DFT results

At the MACE-MPA-0 (machine-learned potential) level, the point defect Lu$_{\mathrm{Ba}}$ in trigonal Na$_{3}$Ba$_{3}$SbBi$_{2}$ [P31m] (substitution level 1/9) shows a substitution energy of 1.35 eV.

According to r2SCAN+D3(BJ), the point defect Ge$_{\mathrm{Ga}}$ (site 1 of 2) in tetragonal BaSrGa$_{2}$Al$_{2}$ [P4mm] (substitution level 1/8) has a density of electronic states g(E) within roughly 0.4 eV on either side of the Fermi level of 0.318 states/eV per atom.

At the hybrid DFT (HSE06) level, the point defect Lu$_{\mathrm{Ca}}$ in cubic SrCaGe [F$\bar{4}$3m] (substitution level 1/8) (remark: doubtful) shows a computed widest gap in the density of states around E$_{F}$ of 0.802 eV, a cell spin magnetic moment of 0.000 Bohr magnetons and a highest spin magnetic moment among all atomic sites of 0.000 Bohr magnetons.

According to DFT (r2SCAN), the point defect Zn$_{\mathrm{Li}}$ in rhombohedral LiFeTi$_{2}$O$_{6}$ [R3] (substitution level 1/4) (remark: not the ground state) has an a of 5.039 Å, a c of 13.79 Å, a mean dopant-site bond length (CN = 6) of 2.122 Å and a per-atom volume change ΔV/V$_{0}$ of 0.673 %.

According to PBEsol+D3(BJ), a sheet of monoclinic SnGeSSe$_{3}$ [Cm] (2 layers thick) (remark: doubtful) has an ionisation energy of 5.68 eV.

According to DFT-PBEsol, a (11-20) film of FrLuSe2 (about 8 Å thick (on the ordered crystal's own axes)) has an electron affinity (EA) of 2.28 eV.

At the r2SCAN+SOC level, the (010) surface of Ba2CN2I2 [C2/m] (4.7 Å film) shows a computed E$_{g}$ (direct) of 3.831 eV.

At the DFT (r2SCAN) level, CuZnHgBSe4 [C2] shows an a of 8.022 Å, a cell parameter along the b axis of 10.43 Å, a c of 5.669 Å, a mass density of 6.496 g/cc, a ⟨d$_{NN}$⟩ of 2.245 Å and a mean separation ⟨d⟩ between mercury and its 4 closest neighbors of 2.694 Å.

According to r2SCAN+SOC, the point defect Sb$_{\mathrm{Mg}}$ in tetragonal MgCd$_{2}$Hg$_{2}$S$_{5}$ [I$\bar{4}$m2] (substitution level 1/5) (remark: doubtful: it includes the strain energy of another functional's geometry) has a substitution energy of 4.67 eV.

According to DFT (r2SCAN), trigonal Ti$_{6}$Al$_{2}$O(0001) [P$\bar{3}$m1] (18.5 Å thick film) has a work function φ of 4.52 eV.

According to DFT (r2SCAN), the (100) surface of PtCuAl4 [C2/m] (6.7 Å film) has a computed band-gap energy of 0.00 eV.

At the r2SCAN+D3(BJ) level, trigonal Pt$_{2}$AuAg$_{3}$(0001) [P$\bar{3}$m1] (21.2 Å thick film) (remark: doubtful) shows a density of electronic states g(E) within roughly 0.2 eV on either side of the Fermi level of 0.321 states/eV per atom.

At the hybrid DFT (HSE06) level, the neutral point defect Au$_{\mathrm{Sc}}$ in tetragonal Mg$_{3}$Sc$_{2}$Au$_{2}$Zn [P$\bar{4}$m2] (cell size N$_{atoms}$ = 32) shows a density of electronic states g(E) within roughly 0.4 eV on either side of the Fermi level of 0.397 states/eV per atom.

According to r2SCAN+D3(BJ)-ATM, tetragonal BeZnGe$_{2}$As$_{4}$(100) [I$\bar{4}$] (13.8 Å thick film) has a surface energy σ of 1.20 J m-2.

At the HSEsol level, the (010) surface of Ba2HfOS3 [Immm] (10.0 Å film) shows a computed band-gap energy of 2.67 eV.

According to DFT-PBEsol, tetragonal RhCo$_{2}$Ni$_{2}$Al$_{5}$(110) [P4/mmm] (4.0 Å thick film) (remark: doubtful) has a magnetization M of 0.11 μB per atom.

According to DFT (r2SCAN), the neutral point defect H$_{\mathrm{i}}$ in tetragonal Cu$_{14}$ZnIn [P4/mmm] (32-atom supercell, referenced to the pure elements) has a formation energy of 0.35 eV.

At the MACE-MPA-0 (machine-learned potential) level, tetragonal MgMnAu$_{2}$ [P4/mmm] (remark: without LO-TO splitting) shows a highest phonon wavenumber at q = 0 (without LO–TO splitting) of 230 1/cm.

At the r2SCAN+SOC level, the neutral point defect V$_{\mathrm{Ir}}$ in tetragonal Sr$_{2}$IrN$_{2}$ [I4/mmm] (25-atom supercell, referenced to the pure elements) shows a formation energy of 1.89 eV.

At the MACE-MPA-0 (machine-learned potential) level, SrIn5 [Cmmm] shows a ΔH$_{f}$ of -0.21 eV/atom.

According to optB86b-vdW, rhombohedral ScHfP$_{2}$(11$\bar{2}$0) [R$\bar{3}$m] (12.9 Å thick film) (remark: doubtful: it includes the strain energy of another functional's geometry) has a surface energy σ of 1.87 J m-2.

At the hybrid DFT (HSE06) level, tetragonal In$_{3}$AgGa$_{4}$S$_{8}$ [P4/m] (remark: doubtful: it includes the strain energy of another functional's geometry) shows a ΔH$_{f}$ of -0.60 eV/atom.

According to DFT (r2SCAN), the point defect H$_{\mathrm{O}}$ (next to 2 Nb and 1 V) in tetragonal VNbO$_{4}$ [P$\bar{4}$2$_{1}$m] (dopant: H, 12.5%) has a density of electronic states g(E) within roughly 0.4 eV on either side of the Fermi level of 0.242 states/eV per atom, a spin polarisation near the Fermi level of 97.09 %, a cell spin magnetic moment of 5 Bohr magnetons and a highest spin magnetic moment among all atomic sites of 2.123 Bohr magnetons.

At the DFT-PBEsol level, a (110) film of MgYPt$_{2}$ (approx. thickness 7 Å, In instead of the outermost Mg) shows a density of electronic states g(E) within roughly 0.2 eV on either side of the Fermi level of 0.357 states/eV per atom.

At the BEEF-vdW level, a neutral Pt interstitial in Y2PtN2 [I4/mmm] (25-atom cell, from the pure elements) (remark: doubtful: it includes the strain energy of another functional's geometry) shows a formation energy of 4.96 eV.

At the DFT (LDA) level, Ge substituting for Sb (3-fold site) in stibnite Sb2S3 [Pnma] (1 in 16) shows a cell spin magnetic moment of 1 Bohr magnetons and a highest spin magnetic moment among all atomic sites of 0.336 Bohr magnetons.

According to optB88-vdW, hexagonal ScAl$_{2}$(10$\bar{1}$0) [P6$_{3}$/mmc] (4.6 Å thick film) has a work function φ of 3.72 eV.

According to DFT (r2SCAN), the neutral point defect V$_{\mathrm{In}}$ (site 1 of 2) in monoclinic ScInGaN$_{3}$ [C2] (cell size N$_{atoms}$ = 36) has a computed widest gap in the density of states around E$_{F}$ of 1.992 eV and a computed ε(lowest unoccupied) − ε(highest occupied) of 0.000 eV.

At the DFT-PBEsol level, hexagonal Ba$_{4}$PdCuZn$_{2}$(11$\bar{2}$0) [P$\bar{6}$m2] (11.2 Å thick film) shows a density of electronic states g(E) within roughly 0.2 eV on either side of the Fermi level of 0.899 states/eV per atom.

According to HISS, a sheet of monoclinic In$_{7}$GaSe$_{5}$S$_{3}$ [Pm] (2 layers thick) (remark: doubtful) has an electron affinity (EA) of 4.14 eV.

According to DFT (LDA), Ru substituting for Nb in Nb2O5 [P-1] (1 in 8) (remark: doubtful: the moment doesn't fit the electron count, so bands are partly filled on this k-mesh) has a cell spin magnetic moment of 2.277 Bohr magnetons and a highest spin magnetic moment among all atomic sites of 1.227 Bohr magnetons.

According to BLYP, tetragonal LaInO [P4/nmm] (remark: doubtful: it includes the strain energy of another functional's geometry) has a ΔH$_{f}$ of -2.20 eV/atom.